With DFT (r2SCAN), we obtain for the (10-11) surface of GdNi4B (space group P6/mmm) (top layer Gd, then Ni and, on the other side, top layer Ni, then Ni and 2 Ni) a γ_avg of 2.11 J/m² and an average isotropic surface stress (positive = tensile) of 1.5 N/m. Calculations on the point defect Li_Ca in CaCN2 (space group R-3m) with r²SCAN with HSE06 band edges (remark: further charges may be stable) yield a FWHM at room temperature of the luminescence from electron capture by a centre of charge 0 of 0.55 eV. Calculations on the (001) surface of Bi3O2S3 (space group I4/mmm) (top layer S, then Bi, from the bulk band edges) with hybrid DFT (HSE06) yield an ionization energy of 4.99 eV. With hybrid DFT (HSE06), we obtain for the point defect Ag_Mg in Ag2MgSnS4 (space group P-42m) a (0/-) charge transition level above the VBM of 0.38 eV and a (0/-) charge transition level below the CBM of 1.22 eV.